{"formula": "amorphous InGaZnO4 generated with a cooling rate of 3 K/ps", "case": "O atom (bonded to 3 In and 1 Ga; 2.74 Å from the defect) at interstitial H (charge +1; as a hydroxyl; nearest metals Ga at 2.3 Å, In at 2.5 Å, In at 2.8 Å, In at 3.1 Å and Zn at 3.2 Å)", "xc": "r2SCAN", "remark": "such values missed their lab check; a learned potential made the glass", "electric quadrupole coupling constant C_Q of the O-17 nucleus [MHz]": -1.74, "η (EFG)": 0.80}